r²SCAN run on orthorhombic Sn₂PbMgTe₄ (space group Cmmm, no. 65) finished: mean atomic volume = 31.4 Å³/atom
GGA-PBEsol run on cubic Hf₃SbN (space group Pm3̄m, no. 221) finished: mean atomic volume = 17.3 Å³/atom